Simulation summary

HSE06 ΔSCF on r2SCAN geometries gives an O atom (neighbours Ga at 1.82 Å (which has 4 O), In at 2.10 Å (4 O), In at 2.23 Å (5 O); 3.16 Å from the defect) at an O vacancy (charge +2; the missing O was bonded to 1 In and 2 Zn; nearest metals In at 2.3 Å, Zn at 2.5 Å, Zn at 2.8 Å, Ga at 3.2 Å and Ga at 3.4 Å) in low-density amorphous InGaZnO4 (4.75 g/cm³) (remark: not checked against measurements; a learned potential made the glass; without the cell's charged background, about 0.2 eV higher per unit of positive charge) a core-level O 1s binding-energy shift (relative to its element's mean in the defect-free film) of 0.56 eV.